r²SCAN predicts that CaAs2 (P21/m) has a calculated band gap of 0.00 eV.
HISS+SOC predicts that NbCdCl4 (C2/m) has a DOS within ~0.2 eV of EF of 0.189 states/eV per atom.